Computed values

An O atom (of a hydroxyl; neighbours Zn at 1.87 Å (which has 4 O), Zn at 1.93 Å (4 O); H at 0.989 Å; 0.99 Å from the defect) at interstitial H (charge +1; as a hydroxyl; nearest metals Zn at 2.4 Å, Zn at 2.5 Å, Zn at 2.7 Å, In at 3.1 Å and Ga at 3.4 Å) in low-density a-InGaZnO4 (ρ = 5.53 g/cm³) was studied in LAK on r2SCAN geometries (remark: such values missed their lab check; a learned potential made the glass; includes a lasting rearrangement of the glass; the sign means little, as η is near 1), where its nuclear quadrupole coupling constant C_Q of ¹⁷O equals 4.81 MHz and its EFG tensor asymmetry equals 0.98.

Within HSE06 on r2SCAN+rVV10 cells, amorphous Hf2Si2O5N2 (remark: a learned potential made the glass) is found to have a calculated E_gap with localized tail states counted of 4.38 eV.

The reaction Si2H6(g) + H* → Si2H5* + H2(g) (exchange with a surface group; the molecule's Si atom gives one of its own H atoms to the leaving group, and takes the surface's) at a surface Si atom on H/Si(001)-(2×1) (lateral cell area of 2.36 nm²) was studied in transition-state theory on r2SCAN+rVV10 (remark: not checked against measurements), where its log10 of the reaction rate per free site in s⁻¹ from the gas at 1 Torr and 400 °C equals -10.4, its log10 of the reaction rate per free site in s⁻¹ from the gas at 1 Torr and 600 °C equals -7.1, its log10 of the reaction rate per free site in s⁻¹ from the gas at 1 Torr and 800 °C equals -5.0, its log10 of the reaction rate per free site in s⁻¹ from the gas at 1 Torr and 1000 °C equals -3.5, its log10 of the surface reaction rate constant in s⁻¹, starting from the adsorbed state, at 400 °C equals -1.9 and its log10 of the surface reaction rate constant in s⁻¹, starting from the adsorbed state, at 600 °C equals 1.8.

S incorporated on the O sublattice (SO) in monoclinic hafnia (P21/c, no. 14) (charge +3, spin 1/2, on the O site with 3 Hf at a mean 2.08 Å, about C1 symmetry, nucleus: O with 4 Hf at 2.10 to 2.26 Å, 2.89 Å from the atom with the most spin) was studied in DD-PBE0 on HSE06 geometries (remark: this charge is never the stable one), where its ¹⁷O A_iso equals -5.05 MHz, its axial component of the ¹⁷O hyperfine tensor, (A∥ − A_iso)/2 equals -2.36 MHz, its oxygen-17 quadrupole coupling constant (QCC) equals -0.98 MHz and its N↑ − N↓ in the atom's Voronoi cell equals 0.015 electrons.

MoF6 on β-Si3N4(0001) with surface coverages of 6.0 OH/nm² and 6.0 NH/nm² (intact molecule, surface coverage 0.67 nm^-2) was studied in r2SCAN+rVV10 (remark: the surface is metastable, as it has a lower form; a bond of the surface opens), where its shortest interfacial Mo-O bond, adsorbate Mo to substrate O equals 1.90 Å, its min. d(H···F), H-bond with surface N-H as the donor equals 1.99 Å and its largest adsorption-induced change in Mo-F bond length equals 0.141 Å.

the gas-phase ion-pair formation e⁻ + SnH2(NHMe2) → SnH2⁻ + HNMe2⁺ + e⁻ was studied in PBE0-D3(BJ)//ωB97X-D3(BJ) (remark: not checked against measurements), where its Eth (thermochemical, 0 K) equals 7.87 eV.

oxygen vacancy (V_O) in amorphous indium zinc oxide with In:Zn = 2:1 was studied in HSE06 (relaxed in HSE06) (remark: a learned potential made the glass; not checked against measurements), where its standard deviation over sites of the lowest single-hop vacancy migration barrier, charge +2 equals 0.26 eV.

imidazole adsorbed on Ru(0001), with a full layer of H in fcc hollows (coverage 0.99 per nm², intact) was studied in r2SCAN+rVV10, where its total Bader charge summed over the adsorbate atoms, net of nuclear charge equals 0.04 e and its adsorbate-induced work-function shift, Δφ equals -0.30 eV.